DFT results

| compound | space group | system | theory | remark | result |
|---|---|---|---|---|---|
| α-Zr | P6_3/mmc | (10-10) surface plane, d_slab = 11.0 Å | DFT-PBE | - | mean density of states in a window of roughly ±0.4 eV centred on EF 1.356 states/eV per atom |
| TaWSi4 | C2/m | neutral silicon-on-tungsten antisite defect (SiW), supercell of 36 atoms | DFT (LDA) | - | mean density of states in a window of roughly ±0.4 eV centred on EF 0.238 states/eV per atom |
| FeB-type LaSi | - | neutral lanthanum vacancy (VLa), supercell of 32 atoms | DFT-PBEsol | - | mean density of states in a window of roughly ±0.4 eV centred on EF 0.792 states/eV per atom |
| dhcp Al | - | neutral aluminum vacancy (VAl) (site 2 of 2), supercell of 36 atoms | LAK | - | mean density of states in a window of roughly ±0.4 eV centred on EF 0.370 states/eV per atom |
| NbS | P-3m1 | neutral sulfur vacancy (VS), supercell of 36 atoms | DFT-PBEsol | - | mean density of states in a window of roughly ±0.4 eV centred on EF 0.603 states/eV per atom |
| CoNiSi4 | P4/mmm | neutral interstitial silicon (Si(i)), -1% biaxial strain in the (001) plane, 24-atom supercell | DFT-PBEsol | - | mean density of states in a window of roughly ±0.4 eV centred on EF 0.220 states/eV per atom |
| W2Mo3 | C2/m | neutral Mo vacancy (site 2 of 2), 25-atom cell | DFT-PBEsol | - | mean density of states in a window of roughly ±0.4 eV centred on EF 0.578 states/eV per atom |
| 4H-NbSe2 | P-6m2 | - | r2SCAN+D3(BJ) | doubtful | mean density of states in a window of roughly ±0.4 eV centred on EF 0.705 states/eV per atom |
| Ni2AuSn | P4/mmm | indium substituting for tin (InSn), 1/8 substitution | DFT (r2SCAN) | - | mean density of states in a window of roughly ±0.4 eV centred on EF 0.555 states/eV per atom |
| B9GeAl2Sb12 | Cm | long dopant–dopant distance | DFT-PBEsol | - | mean density of states in a window of roughly ±0.4 eV centred on EF 0.170 states/eV per atom; energy change ΔE on forming the pair from isolated defects -0.225 eV |
| TaNbW2As8 | Cm | - | DFT-PBEsol | - | mean density of states in a window of roughly ±0.4 eV centred on EF 0.336 states/eV per atom |
| ZrTiSi4 | C2/m | - | DFT (LDA) | - | mean density of states in a window of roughly ±0.4 eV centred on EF 0.275 states/eV per atom |
| HfNbCN | P-6m2 | boron substituting for carbon (BC), 1/8 substitution | DFT-PBEsol | - | mean density of states in a window of roughly ±0.4 eV centred on EF 0.170 states/eV per atom |
| Mo2CuAl5 | P4/mmm | vanadium substituting for molybdenum (next to 8 Al and 4 Cu), 25% V doping | DFT-PBE | doubtful | mean density of states in a window of roughly ±0.4 eV centred on EF 0.312 states/eV per atom |
| LaAuAl3 | I4mm | palladium substituting for gold (PdAu), 1/5 substitution | DFT-PBE | - | mean density of states in a window of roughly ±0.4 eV centred on EF 0.331 states/eV per atom |
| NbWSi4 | Cmmm | neutral silicon vacancy (VSi) (next to 3 Nb, 5 Si and 2 W), supercell of 36 atoms | DFT (r2SCAN) | - | mean density of states in a window of roughly ±0.4 eV centred on EF 0.333 states/eV per atom |
| A15 Mo3Ga | - | silicon substituting for gallium (SiGa), 1/8 substitution | DFT-PBE | - | mean density of states in a window of roughly ±0.4 eV centred on EF 0.469 states/eV per atom |
| HfZr2CN2 | P3m1 | neutral H interstitial, 24-atom cell | DFT-PBEsol | - | mean density of states in a window of roughly ±0.4 eV centred on EF 0.291 states/eV per atom |
| rock-salt LaSb | - | neutral interstitial antimony (Sb(i)), supercell of 32 atoms | DFT (r2SCAN) | doubtful | mean density of states in a window of roughly ±0.4 eV centred on EF 0.321 states/eV per atom |
| Li3Mg3Hg2 | P-6m2 | aluminum substituting for mercury (AlHg) (site 2 of 2), 1/6 substitution | RPBE+D3 | doubtful | mean density of states in a window of roughly ±0.4 eV centred on EF 0.335 states/eV per atom |
| AgCuAu3Sn3 | Pm | - | DFT-PBE | - | mean density of states in a window of roughly ±0.4 eV centred on EF 0.428 states/eV per atom |
| TaMoS2Se2 | P3m1 | - | DFT-PBE | doubtful | mean density of states in a window of roughly ±0.4 eV centred on EF 0.353 states/eV per atom |
| La4Mg3Zn | Im-3m | neutral magnesium vacancy (VMg), supercell of 32 atoms | DFT (r2SCAN) | - | mean density of states in a window of roughly ±0.4 eV centred on EF 1.006 states/eV per atom |
| Hf2TiC3 | I4/mmm | - | r2SCAN+D3(BJ) | - | mean density of states in a window of roughly ±0.4 eV centred on EF 0.129 states/eV per atom |